DFT results

[DFT-r2SCAN] trigonal Ta2N [P-31m], lanthanum diffusion by exchange with a vacancy, substituting for Ta, as a complex with a vacant Ta site: Bader charge of La (in the lowest state) = 1.05 e, magnetic moment of La (in the lowest state) = 0 μB, relaxation volume (in the lowest state) = 2.0 Å³, shortest La-N distance (in the lowest state) = 2.67 Å, shortest La-Ta distance (in the lowest state) = 2.79 Å